Simulation summary

hexagonal Y2O2S [P-3m1] (temperature: 300) was studied in r²SCAN, where its r2SCAN-BTE phonon thermal conductivity at 300 K, maximised over all directions equals 17.50 W/m·K, its isotopically pure average lattice thermal conductivity at 300 K (r2SCAN, BTE) equals 15.90 W/m·K, its r2SCAN BTE 4ph share of heat-carrying phonon scattering at T = 300 K equals 3.6 %, its mean free path above which phonons carry half of the heat at 300 K (Boltzmann transport, r²SCAN) equals 56.9 nm, its aa component of the lattice thermal conductivity tensor at 300 K (BTE with r2SCAN force constants) equals 17.50 W/m·K and its κ_L along b at 300 K (r2SCAN, phonon BTE) equals 17.50 W/m·K.